Simulation summary

Within r²SCAN, Ti2NiCu3 [Fddd] is found to have a d_NN(Ti–Cu) of 2.49 angstrom, a d_NN(Ti–Ni) of 2.49 angstrom and a nearest-neighbour Cu–Cu distance of 2.52 angstrom.
SrSn3O4 [P-62c] was studied in r2SCAN shifted to the HSE06 gap, where its long-wavelength refractive index equals 2.37, its optical permittivity ε_opt equals 5.61, its refractive index at a wavelength of 589 nm equals 2.59, its double refraction at long wavelengths equals 0.082, its refractive-index anisotropy at 589 nm equals 0.118 and its photon energy at which the direct absorption coefficient reaches 1 μm⁻¹ equals 2.46 eV.
Within r²SCAN, Li3CrU2S6 [P-1] is found to have a magnitude of the Cr spin magnetic moment with spin-orbit coupling of 3.46 Bohr magnetons, a magnitude of the U spin magnetic moment with spin-orbit coupling of 2.13 Bohr magnetons and a total spin magnetic moment with spin-orbit coupling of 8.78 μB per formula unit.
Ti2Rh2Au [P4/mbm] was studied in r²SCAN, where its CIE L* equals 78, its a* (CIELAB colour) equals 1, its color parameter b* equals 2 and its CIELAB chroma equals 2.
Within r2SCAN+U+rVV10, C6H10CoN2O8 [C2/c] is found to have a hole effective mass along [010] of 5.5 mₑ and a hole mass 10° off [101] of 47 mₑ.
Within HSE06, Mn2Fe3Cr(PO4)6 [P1] is found to have a largest unsigned sphere-projected magnetic moment among manganese sites of 4.28 Bohr magnetons, a largest unsigned sphere-projected magnetic moment among iron sites of 4.02 Bohr magnetons, a largest unsigned sphere-projected magnetic moment among chromium sites of 1.73 Bohr magnetons and a largest unsigned sphere-projected magnetic moment among oxygen sites of 0.10 Bohr magnetons.
Ti4WGa3 [I4/mmm] was studied in r²SCAN, where its Re ε_r at 633 nm wavelength equals 8.8 and its imaginary permittivity ε″ at 633 nm equals 28.
Within r²SCAN, Tl2Ni3PtSe6 [P-3m1] is found to have an effective mass of electrons of 0.45 mₑ.
Within r²SCAN, ScFePH [P4/nmm] is found to have a H 1s electron count per atom (filled states) of 1.3 and a centroid of the occupied H 1s PDOS (E_F = 0) of -5.39 eV.
Ca4Ag5Si3 [Cm] was studied in r²SCAN, where its ρ × λ (worst axis) equals 104 ×10⁻¹⁶ Ω m².
Within r²SCAN, Au5Ge2Bi2 [C2/m] is found to have a partial DOS of Au 5d states at E_F per eV and Au atom of 0.083, a partial DOS of Ge 4s states at E_F per eV and Ge atom of 0.062, a partial DOS of Ge 4p states at E_F per eV and Ge atom of 0.37, a partial DOS of Bi 6s states at E_F per eV and Bi atom of 0.015 and a partial DOS of Bi 6p states at E_F per eV and Bi atom of 0.53.
Within r2SCAN+rVV10 shifted to the HSE06 gap, C7H10ClN3O3S [P-1] is found to have a long-wavelength refractive index of 1.70, an optical permittivity ε_opt of 2.88, a refractive index at a wavelength of 589 nm of 1.73, a double refraction at long wavelengths of 0.234, a refractive-index anisotropy at 589 nm of 0.262 and an Abbe number of 29.
La3In4Si [I4/mcm] was studied in r²SCAN, where its In 5p electron count per atom (filled states) equals 2.0, its centroid of the occupied In 5p PDOS (E_F = 0) equals -1.98 eV, its Si 3p electron count per atom (filled states) equals 2.7 and its centroid of the occupied Si 3p PDOS (E_F = 0) equals -1.25 eV.
Within r2SCAN+rVV10, CaAlC [R-3m] is found to have a Re ε_r at 633 nm wavelength of 3.6 and an imaginary permittivity ε″ at 633 nm of 6.3.
RuTaO4 [I4_1md] was studied in r²SCAN, where its density of states at the Fermi level equals 0.083 per eV per atom.
La6RuPt2 [P2_1/c] was studied in r²SCAN, where its formation enthalpy equals -0.69 eV/atom.